Calculated properties

Within DFT-PBEsol, LaPd$_8$Cu$_4$ intermetallic in C2/m is found to have an electronic DOS in a window of about ±0.4 eV centered on the Fermi energy of 0.804 states/eV per atom.

Within HSE12, TaWS$_2$Te$_2$ in P$\bar{6}$m2 is found to have an electronic DOS in a window of about ±0.4 eV centered on the Fermi energy of 0.496 states/eV per atom.

Within DFT-PBEsol, bismuth incorporated on the ruthenium sublattice (site 1 of 2) in nine-layer rhombohedral BaRuO$_3$ (substitution level 1/6) is found to have an electronic DOS in a window of about ±0.4 eV centered on the Fermi energy of 0.560 states/eV per atom.

Within r2SCAN+SOC, sulfur incorporated on the tellurium sublattice (site 2 of 3) in a sheet of tantalum telluride Ta$_2$Te$_3$ (substitution level 1/18) is found to have an electronic DOS in a window of about ±0.4 eV centered on the Fermi energy of 0.424 states/eV per atom.

Aluminum incorporated on the gallium sublattice (10-fold site) in BaZn$_2$Ga$_6$ intermetallic in P4/mmm (substitution level 1/24) was studied in DFT-HSE06 (remark: doubtful), where its electronic DOS in a window of about ±0.4 eV centered on the Fermi energy equals 0.297 states/eV per atom.

Within DFT-r2SCAN, Bi2Te3-type In$_2$Te$_3$ is found to have an electronic DOS in a window of about ±0.4 eV centered on the Fermi energy of 0.288 states/eV per atom.

RhPd4Cu5 in P4/mmm was studied in r2SCAN+rVV10, where its electronic DOS in a window of about ±0.4 eV centered on the Fermi energy equals 0.888 states/eV per atom, its spin polarisation near the Fermi level equals -21.87 % and its max. atomic spin moment m$_s$ equals 0.969 Bohr magnetons.

A neutral titanium antisite on the molybdenum site (site 1 of 3) in zirconium titanium molybdenum nitride Zr$_2$TiMo$_3$N$_6$ in P312 (36-atom host supercell) was studied in HISS, where its electronic DOS in a window of about ±0.4 eV centered on the Fermi energy equals 0.224 states/eV per atom.

Within DFT-HSE06, a neutral Ta vacancy in TaNbSn in I4mm (27-atom cell) is found to have an electronic DOS in a window of about ±0.4 eV centered on the Fermi energy of 0.417 states/eV per atom.

Gallium incorporated on the silicon sublattice (5-fold site) in lanthanum titanium rhodium silicide La$_2$TiRh$_4$Si$_3$ in C222 (substitution level 1/9) was studied in DFT-HSE06, where its electronic DOS in a window of about ±0.4 eV centered on the Fermi energy equals 0.475 states/eV per atom.

Bismuth incorporated on the niobium sublattice in niobium oxide Nb$_4$O$_5$ in P4$_2$/nmc (substitution level 1/16) was studied in DFT-PBEsol, where its electronic DOS in a window of about ±0.4 eV centered on the Fermi energy equals 0.375 states/eV per atom.

Within HSE12s, phosphorus incorporated on the carbon sublattice in chromium carbide Cr$_2$C in R$\bar{3}$m (with 8.33% phosphorus) (remark: doubtful: the cell isn't fully relaxed) is found to have an electronic DOS in a window of about ±0.4 eV centered on the Fermi energy of 0.436 states/eV per atom.

Within DFT-PBEsol, calcium incorporated on the yttrium sublattice in yttrium scandium boride YScB$_4$ in P6/mmm (substitution level 1/9) is found to have an electronic DOS in a window of about ±0.4 eV centered on the Fermi energy of 0.313 states/eV per atom.

Bromine incorporated on the tellurium sublattice in Sc$_3$As$_2$Te in P6$_3$/mmc (substitution level 1/8) was studied in MS-PBEl, where its electronic DOS in a window of about ±0.4 eV centered on the Fermi energy equals 0.303 states/eV per atom.

Zinc incorporated on the germanium sublattice in strontium magnesium germanide SrMg$_6$Ge$_2$ in P4/mmm (substitution level 1/8) was studied in MS-B86bl, where its electronic DOS in a window of about ±0.4 eV centered on the Fermi energy equals 0.325 states/eV per atom.

the indium telluride In$_3$Te$_4$ in P$\bar{4}$3m was studied in r2SCAN+rVV10+SOC, where its electronic DOS in a window of about ±0.4 eV centered on the Fermi energy equals 0.500 states/eV per atom.

Within DFT-PBEsol, scandium incorporated on the hafnium sublattice (14-fold site) in Hf$_6$BGe$_2$ in P31m (substitution level 1/18) is found to have an electronic DOS in a window of about ±0.4 eV centered on the Fermi energy of 0.770 states/eV per atom.

Within DFT-r2SCAN, a neutral vacant ruthenium site in Zr$_5$Ru intermetallic in P4/mmm (24-atom host supercell) (remark: doubtful: the average over energy may be far from the value at the Fermi level itself, and can even change the other way) is found to have an electronic DOS in a window of about ±0.4 eV centered on the Fermi energy of 1.111 states/eV per atom.

TiNi$_2$CuAl$_2$ intermetallic in Amm2 was studied in HLE17, where its electronic DOS in a window of about ±0.4 eV centered on the Fermi energy equals 0.739 states/eV per atom.

Within DFT-PBEsol, Bi substituting for Sb in Y2SbTe in P4/mmm (1 in 8) (remark: doubtful) is found to have an electronic DOS in a window of about ±0.4 eV centered on the Fermi energy of 0.362 states/eV per atom.

Within DFT-PBEsol, a neutral Hf vacancy in HfTi3CrC5 in R3m (40-atom cell) is found to have an electronic DOS in a window of about ±0.4 eV centered on the Fermi energy of 0.416 states/eV per atom, a spin polarisation near the Fermi level of 12.41 %, a total magnetic moment per cell of 3.246 Bohr magnetons and a max. atomic spin moment m$_s$ of 0.888 Bohr magnetons.

Within r2SCAN+SOC, chlorine incorporated on the phosphorus sublattice in magnesium platinum phosphide MgPt$_5$P in P4/mmm (substitution level 1/4) is found to have an electronic DOS in a window of about ±0.4 eV centered on the Fermi energy of 0.433 states/eV per atom.

Gold incorporated on the copper sublattice (site 5 of 5) in Pt$_4$NiCu$_{11}$ intermetallic in Fmmm (substitution level 1/22) was studied in r2SCAN+SOC, where its electronic DOS in a window of about ±0.4 eV centered on the Fermi energy equals 0.614 states/eV per atom.

Hafnium incorporated on the zirconium sublattice in zirconium lead oxide Zr$_2$PbO$_2$ in I4/mmm (with 10% hafnium) was studied in DFT-r2SCAN, where its electronic DOS in a window of about ±0.4 eV centered on the Fermi energy equals 0.418 states/eV per atom.